Computed values

Si3 Ti5 (P6_3/mcm), one Br atom captured by the Si monovacancy, Br neighboring 9 Ti and 2 Si, vacancy creation included, reference states: Br2(g) for added Br, elemental silicon for removed Si by r2SCAN+rVV10 on rescaled r2SCAN geometries (remark: not checked against measurements) → dissolution energy neglecting zero-point vibrations 1.67 eV, solution energy including r2SCAN zero-point energy 1.69 eV
initially bare rutile GeO2(110), after replacing 8.4 O per nm² by S, reaction O(surface) + 1/2 S2(g) → S(surface) + 1/2 O2(g), 1.07 nm² cell by RPBE//r2SCAN+rVV10 (remark: not checked against measurements; a rebuilt layer, which a real surface needn't reach; sensitive to the slab's thickness) → mean reaction energy between zero coverage and this coverage 1.73 eV
MgAl2O4 spinel (Fd-3m), Ag on Mg's site by DFT-r2SCAN → Bader charge of the Ag atom in charge state +2 1.21 e, Bader charge of the Ag atom in charge state 0 0.95 e, Bader charge of the Ag atom in charge state -1 0.58 e
holmium-doped HfO2, antipolar orthorhombic phase (Pbca), 6.25% of cation sites doped, 1.56% of oxygen sites vacant as compensation, unstressed, disorder represented by a single Hf30Ho2O63 quasirandom cell by DFT-PBEsol (remark: not checked against measurements) → pseudocubic lattice parameter, shortest axis 5.022 Å, intermediate pseudocubic lattice constant 5.066 Å, length of the longest pseudocubic cell edge 5.232 Å
clean InP(110) surface, surface In atom (bonded to 3 P, and to O of the adsorbate; 0.5 Å below the adsorbate-free surface's top heavy atom) beside intact adsorbed HCOOH, surface coverage 0.68 nm⁻² by HSE06 ΔSCF on r2SCAN+rVV10 geometries (remark: its lab check passed, but had no case like this) → XPS chemical shift of In 3d5/2 from the substrate component 0.14 eV
cubic Y2O3 (Ia-3), defect pair of substitutional Si on the Y site and an O vacancy, charge +2, spin 1/2, on the Y site with 6 O at a mean 2.28 Å, about C1 symmetry, nucleus: Y with 5 O at 2.19 to 2.41 Å, 4.08 Å from the atom with the most spin by DFT-HSE06 (remark: hardly checked against measurements for such a metal; the orbital term is left out, and may be large; the isotropic part lacks core polarization) → ⁸⁹Y Fermi contact coupling a_iso -78.3 MHz, A_dip(⁸⁹Y) (A∥ = A_iso + 2A_dip) -5.15 MHz
Si (Fd-3m), Ar_i at the 90° Shockley partial, Burgers vector 1/6⟨112⟩, line along ⟨110⟩, glide plane (111), core structure: glide set, with the single-period reconstruction, one defect per 15.4 Å of line by dielectric-dependent r2SCAN hybrid on r2SCAN geometries (remark: the same calculation in r2SCAN missed its lab check; the clean core has a lower form, which was corrected for) → E_b to the dislocation (q = 0, E_b > 0 attractive) 3.07 eV
hydroxylated β-Ga2O3(010) surface with 5.8 terminal and 5.8 bridging OH groups per nm², surface O atom (bonded to 2 Ga, and to Mg of the adsorbate; 1.8 Å below the adsorbate-free surface's top heavy atom) beside the adsorbed product of the step O-H* + MgCp2 → O-Mg(C5H5)* + CpH, surface coverage 0.73 nm⁻² by PBEsol ΔSCF on r2SCAN+rVV10 geometries (remark: its lab check passed, but had no case like this; the product may have lower forms) → BE(O 1s) relative to E_vac of the surface prior to adsorption (single-line experimental calibration) 535.23 eV, XPS chemical shift of O 1s from the substrate component -0.54 eV
C on O's site with added H near the interface of amorphous SiO2 on amorphous InGaZnO4 (model 2), 6.6 Å into the amorphous InGaZnO4 from interface 1 by DFT-HSE06 (remark: one site in one model; shallow levels aren't counted; the passivant doesn't stay bonded at the defect; includes a wider rearrangement of the stack; its depth differs with its charge) → q(E_F = E_VBM), a-InGaZnO4 7 e, stable charge q with the Fermi energy at the amorphous InGaZnO4 conduction-band edge -1 e
(100) surface of Si0.5Ge0.5 in the 2×1 reconstruction with one H at each end of every dimer, etch step F2(g) → F (on a further Si) + F (on the site's own Si), with the surface's Ge-Si (the named bond) parted, and Ge-H formed (the first reaction of F2 near the Si-Ge back bond of (*Ge)2(*GeH)SiH), near the site: one Ge that starts bonded to Si at 2.39, Si at 2.40, Si at 2.44 and Ge at 2.45 Å, 1.22 nm² cell by RPBE//r2SCAN+rVV10 (remark: not checked against measurements; one random arrangement of the alloy) → relative energy of the product (separated reactants = 0) -5.16 eV
rutile TiO2 (P4_2/mnm), substitutional Mn on the Ti site, total magnetization (μB): 4 for q = +1, 3 for q = 0 by DFT-HSE06 (remark: the same atoms are lower as another defect; depends on the cell's size; such energies were too low in their lab check) → photon energy of vertical emission on electron capture at charge +1, if radiative 1.95 eV
Si2 Zr1 (Cmcm), one He atom captured by the Si monovacancy, minimum-energy site among the crystallographically distinct Si positions by RPBE on rescaled r2SCAN geometries (remark: not checked against measurements) → log₁₀ c_v for 50% He trapping at 100 °C (c_v in vacancies per host atom) -24.8, log₁₀ c_v for 50% He trapping at 400 °C (c_v in vacancies per host atom) -14.3, log₁₀ c_v for 50% He trapping at 800 °C (c_v in vacancies per host atom) -9.5
amorphous Ga-Zn-O with Ga:Zn = 1:1, Zn atom (neighbours O at 1.93, 2.02 and 2.02 Å; nearest metal Zn at 2.65 Å; 1.85 Å from the defect) at an O vacancy holding one H (charge 0; as H on metal; the missing O was bonded to 1 Ga and 3 Zn; nearest metals Zn at 1.8 Å, Ga at 1.9 Å, Zn at 1.9 Å, Zn at 2.0 Å and Zn at 3.7 Å) by HSE06 on r2SCAN geometries (remark: not checked against measurements; a learned potential made the glass; it may ionize in a larger cell; the isotropic part lacks core polarization; this form is never the stable one in HSE06) → ⁶⁷Zn isotropic hf coupling 376 MHz, smallest-magnitude principal value of the ⁶⁷Zn hyperfine tensor 364 MHz, principal ⁶⁷Zn HFCC (middle in magnitude) 365 MHz, principal ⁶⁷Zn hyperfine coupling constant of largest magnitude 400 MHz
surface formed by adsorbing 10.6 N per nm² on clean NiSi(010) (Miller indices in the Pnma cell whose shortest axis is b), reaction 1/2 N2(g) → N(surface), surface unit cell of 1.13 nm² by r2SCAN+rVV10 (remark: not checked against measurements; a rebuilt layer, which a real surface needn't reach; the starting surface has a lower form) → mean reaction energy between zero coverage and this coverage -0.98 eV, coverage-averaged reaction energy, 7.1 nm⁻² → this coverage -0.53 eV
cubic BN (F-43m) containing 1.3×10²¹ cm⁻³ substitutional C on N sites (1.56% site fraction), neutral impurities periodically arranged on sites of 3m symmetry, undoped crystal's r2SCAN cell dimensions, no spin-orbit interaction by TASK on r2SCAN geometries (remark: not checked against measurements; another form is close in energy, and other methods may prefer it) → computed VBM-referenced mean energy of the in-gap impurity band (IB) for minority spin 0.56 eV, computed onset of the impurity band in the gap (minority spin, VBM set to zero) 0.25 eV, computed top of the minority-spin in-gap impurity band relative to the VBM 0.81 eV, minority-spin in-gap impurity band filling 0.0 %, percentage carbon character of the dopant-induced in-gap band in the minority spin channel 25 %, combined contribution of the sites adjacent to the C dopant to the spin-minority defect band in the gap 18 %
Cu (Fm-3m), Sb migration by the vacancy mechanism, on Cu's site, paired with a vacancy of Cu by PBEsol on r2SCAN geometries (remark: not checked against measurements) → barrier to long-range 3D migration 0.90 eV, energy of the highest solute–vacancy exchange transition state above the lowest-energy solute–vacancy pair 0.50 eV, impurity–vacancy binding energy (positive if attractive) 0.46 eV
the aqueous cleavage of the Si-O bond of Si(OH)3-OGe(OH)3 (a cluster model of SiGe's oxide) by H3PO4 with H3O⁺, 3 further explicit waters, etchant at 1 mol/L, its parts already together, associative path by ωB97M-V/SMD//B3LYP-D4 (remark: this method missed its lab check) → electronic energy of the product complex relative to the isolated reactants -61.8 kJ mol⁻¹
H-terminated Ge(111) (one H per surface Ge atom), etch step (*Ge)3GeH + CF3(g) → (*Ge)3Ge• + CHF3(g) (CF3• taking H), 1.25 nm² supercell by r2SCAN+rVV10 → change in outward dipole moment per cell after the reaction step and removal of any gaseous product, relative to the surface before the step -0.03 e Å
RhH(CO)4(a) → RhH(CO)3(a) + CO(a) on oxygen-precovered rhodium (111) at 7.9 O nm⁻², 1.01 nm² surface supercell by r2SCAN+rVV10//rev-vdW-DF2 (remark: the same calculation in rev-vdW-DF2 missed its lab check on clean surfaces' barriers; a ligand is bound by another atom than usual; the layer rearranges into a higher form than its reference, and a lower one may exist; an adsorbed state may be short-lived; it may split as it lands; the search may have missed a lower arrangement of the layer; no saddle, and the path may rise further; the slab's lower magnetic state isn't used) → barrier along the proposed path, relative to the adsorbed reactant 0.40 eV
amorphous Ga-Zn-O with Ga:Zn = 1:5, O atom (bonded to 1 Ga and 3 Zn; 3.94 Å from the defect) at interstitial H (charge -1; as a hydroxyl; nearest metals Zn at 2.3 Å, Zn at 2.3 Å, Ga at 2.4 Å, Zn at 2.4 Å and Zn at 2.6 Å) by LAK on r2SCAN geometries (remark: such values missed their lab check; a learned potential made the glass; it may ionize in a larger cell; metals trap two of the electrons, and in HSE06 such forms are almost never as stable as charge +1) → ¹⁷O quadrupolar coupling constant C_Q -2.57 MHz
amorphous In-Ga-Zn oxide (In:Ga:Zn = 3:2:1), O atom (bonded to 2 In and 2 Ga; 3.11 Å from the defect) at an O vacancy holding one H (charge -1; as H on metal; the missing O was bonded to 1 In, 1 Ga and 1 Zn; nearest metals In at 1.7 Å, Ga at 1.8 Å, Ga at 2.7 Å, Ga at 3.1 Å and In at 3.7 Å) by HSE06 on r2SCAN geometries (remark: such values missed their lab check; a learned potential made the glass; metals trap two of the electrons, and in HSE06 such forms are almost never as stable as charge +1; includes a lasting rearrangement of the glass) → ¹⁷O quadrupolar coupling constant C_Q -2.29 MHz
decomposition of chemisorbed or physisorbed CCHNH to surface-bound CCHN and H on Co/Si-terminated CoSi2(110) by harmonic transition-state theory on rev-vdW-DF2 (remark: this method missed its lab check on barriers) → decadic logarithm of the forward rate coefficient in s⁻¹ at 200 °C 2.1, decadic logarithm of the forward rate coefficient in s⁻¹ at 300 °C 4.1, decadic logarithm of the forward rate coefficient in s⁻¹ at 400 °C 5.5, 300 °C reverse rate constant per site at unit coverages, log10(k/s⁻¹) 4.6
wurtzite GaN (P63mc), Be on Ga's site next to Sc on Ga's site, charge -1 by DFT-r2SCAN → Bader charge on a single N atom at 3.5 Å from the defect centre -1.67 e, mean Bader charge on 2 Ga atoms at 4.1 Å from the defect centre 1.61 e, mean Bader charge on 2 Ga atoms at 4.5 Å from the defect centre 1.60 e
ordered Hf0.5Zr0.5O2 (Pc), oxygen divacancy, first O site with 2 Hf and 2 Zr neighbours (average 2.19 Å), second O site with 2 Hf and 2 Zr neighbours (average 2.19 Å), total moment 1 μB in the +1 charge state and 0 μB in the 0 state, +1 state in a metastable structure by DFT-HSE06 (remark: the host also self-traps holes; such values missed their lab check) → full width at half maximum of the emission band at 0 K for hole capture at charge 0 0.43 eV